When Ni_Pt in RuPtAl2 in P4/mmm, No. 123 (1 in 8) is calculated with optPBE-vdW (remark: doubtful: it includes the strain energy of another functional's geometry), the substitution energy is 0.76 eV. We ran HSE06+D3(BJ) on Br_S (site 4 of 7) in Hf3TaS7Se in P3m1, No. 156 (1 in 28) (remark: doubtful: it includes the strain energy of another functional's geometry) and found that its substitution energy is -0.48 eV. When Co_In in TlSe-type InGaTe2 (1 in 8) is calculated with PBEsol (remark: doubtful: the cell's symmetry or starting geometry may have kept it from a lower structure), the substitution energy is 3.23 eV. When Sb substituting for Si in CaSiN2 in I-42d (1 in 16) is calculated with r2SCAN, the substitution energy is 6.42 eV. We ran WC on Mn substituting for Cu (8-fold site) in Sr5Cu3 in Fmmm (1 in 12) (remark: doubtful: it includes the strain energy of another functional's geometry) and found that its substitution energy is 1.40 eV. We ran r2SCAN on Sb substituting for Pb in Ba3ScPb2O9 in P-3m1 (1 in 4) (remark: doubtful) and found that its substitution energy is -4.40 eV. We ran HSE06 on K_Sr in Sr2Pt3Sn in R-3m, No. 166 (1 in 8) and found that its substitution energy is 1.37 eV. We ran r²SCAN+D3(BJ) on Br_S (site 2 of 3) in Zr2S3Te in C2/m, No. 12 (1 in 18) and found that its substitution energy is 0.19 eV. When Au_Cu in HfCuSn in P31m, No. 157 (1 in 9) is calculated with PBEsol, the substitution energy is -0.09 eV. When Sr_Y (15-fold site) in Y5As3 in P63/mcm, No. 193 (1 in 20) is calculated with SG4 (remark: doubtful: it includes the strain energy of another functional's geometry), the substitution energy is 0.87 eV. We ran HSE06 on Ge_Sn (8-fold site) in Sr2AgSn5 in I4mm, No. 107 (1 in 20) and found that its substitution energy is 0.10 eV. When Sr_Ca (next to 10 Ag and 8 Zn) in Ca2Ag5Zn5 in Pmmm, No. 47 (1 in 4) is calculated with PBEsol, the substitution energy is 0.07 eV. When N substituting for S (next to 3 Cd) in PbCd3S4 in Cm (1 in 16) is calculated with r²SCAN+rVV10 (remark: doubtful: it includes the strain energy of another functional's geometry), the substitution energy is 3.33 eV. We ran MS2 on Re substituting for Fe in Be4FeSi in F-43m (1 in 8) (remark: doubtful: it includes the strain energy of another functional's geometry) and found that its substitution energy is 0.47 eV. When As_Sn (site 2 of 3) in Ca2RhIr3Sn4 in C222, No. 21 (1 in 12) is calculated with HSE06, the substitution energy is -0.13 eV. When Ag_Pd (site 2 of 3) in PtPd5 in P-6m2, No. 187 (1 in 45) is calculated with PBEsol, the substitution energy is -0.02 eV.